{"formula": "inverse Heusler Fe2CoGe", "case": "Cd substituting for Ge (CdGe), substituted fraction x = 1/8", "xc": "DFT (LDA)", "remark": "doubtful: it includes the strain energy of another functional's geometry", "energy of substitution [eV]": 2.03}
{"formula": "Ag2GeS3", "sg": "No. 36", "case": "Ga substituting for Ge (GaGe), substituted fraction x = 1/6", "xc": "DFT-PBEsol", "energy of substitution [eV]": -0.45}
{"formula": "AlB2-type magnesium diboride", "sg": "No. 191", "case": "Cr substituting for Mg (CrMg), substituted fraction x = 1/8", "xc": "PET-OMat-S (machine-learned potential)", "energy of substitution [eV]": -0.62}
{"formula": "Hf3Ti2Ge3", "sg": "No. 193", "case": "Pb substituting for Ge (PbGe), substituted fraction x = 1/12", "xc": "DFT-r2SCAN", "energy of substitution [eV]": 2.07}
{"formula": "NbVO5", "sg": "No. 62", "case": "Hf substituting for vanadium (Hf_V), substituted fraction x = 1/4", "xc": "vdW-DF-C09", "remark": "doubtful: it includes the strain energy of another functional's geometry", "energy of substitution [eV]": 0.36}
{"formula": "Sc2PBi", "sg": "No. 194", "case": "Sb substituting for Bi (SbBi), substituted fraction x = 1/8", "xc": "DFT-PBEsol", "energy of substitution [eV]": -0.40}
{"formula": "U2Ni12P7", "sg": "No. 174", "case": "La substituting for U (LaU) (18-fold site), substituted fraction x = 1/4", "xc": "SevenNet-0 (machine-learned potential)", "energy of substitution [eV]": -0.79}
{"formula": "Li3LaNb4O12", "sg": "No. 204", "case": "Bi substituting for Nb (BiNb), substituted fraction x = 1/8", "xc": "vdW-DF-C09", "remark": "doubtful: it includes the strain energy of another functional's geometry", "energy of substitution [eV]": 5.25}
{"formula": "calcium metagermanate wollastonite", "sg": "No. 2", "case": "Mn substituting for Ge (MnGe) (site 2 of 3), substituted fraction x = 1/6", "xc": "WC", "remark": "doubtful: it includes the strain energy of another functional's geometry", "energy of substitution [eV]": 1.22}
{"formula": "ordered BiSbS0.5Te2.5", "sg": "No. 8", "case": "Se substituting for Te (SeTe) (site 5 of 5), substituted fraction x = 1/15", "xc": "r2SCAN+D3(BJ)", "remark": "doubtful", "energy of substitution [eV]": -0.11}
{"formula": "CrIr3", "sg": "No. 221", "case": "Pt substituting for Ir (PtIr), substituted fraction x = 1/24", "xc": "DFT-r2SCAN", "remark": "doubtful: it includes the strain energy of another functional's geometry", "energy of substitution [eV]": -0.06}
{"formula": "ordered Ga0.4Al0.6P0.8Sb0.2", "sg": "No. 44", "case": "As substituting for P (AsP) (site 3 of 4), substituted fraction x = 1/12", "xc": "TM", "remark": "doubtful: it includes the strain energy of another functional's geometry", "energy of substitution [eV]": 0.18}
{"formula": "Mg2ScTi3S8", "sg": "R-3m", "case": "As substituting for S (next to 1 Mg and 3 Ti), 1 in 16", "xc": "DFT-PBEsol", "energy of substitution [eV]": 1.72}
{"formula": "Co2AlGe", "sg": "No. 123", "case": "In substituting for Ge (InGe), substituted fraction x = 1/8", "xc": "PET-OMat-S (machine-learned potential)", "energy of substitution [eV]": 0.68}
{"formula": "Li7TaO6", "sg": "No. 146", "case": "Mn substituting for Li (MnLi) (site 1 of 3), substituted fraction x = 1/14", "xc": "DFT-PBEsol", "energy of substitution [eV]": 4.11}
{"formula": "ordered CuAlS0.5Te1.5", "sg": "No. 5", "case": "Cl substituting for S (ClS), substituted fraction x = 1/4", "xc": "DFT-PBEsol", "energy of substitution [eV]": 1.76}